{"compound": "Zr6CN5", "space_group": "R32", "method": "HSE06", "calculated E_gap [eV]": 0.00}
{"compound": "Mg6GeO8", "space_group": "Fm-3m", "system": "-4.5% biaxial strain in the (001) plane", "method": "r2SCAN0", "calculated E_gap [eV]": 7.69}
{"compound": "cuprite (red copper oxide)", "system": "(111) plane strained biaxially by +3%", "method": "SCAN+rVV10", "ΔE vs. the undeformed cell [meV/atom]": 3.140, "half-trace of the in-plane stress tensor (compression negative) [GPa]": 1.555}
{"compound": "Ag2BiGaTe4", "space_group": "I-4", "method": "r2SCAN+D3(BJ)", "conduction-band effective mass [m0]": 0.35}